Computed values

PBEsol run on wurtzite Al0.75Sc0.25N with Gd on 4.17% of the cation sites, stress-free, one quasi-random Al34Sc12Gd2N48 cell (remark: not checked against measurements) finished: a-axis length = 3.256 angstrom, lattice parameter c = 5.023 angstrom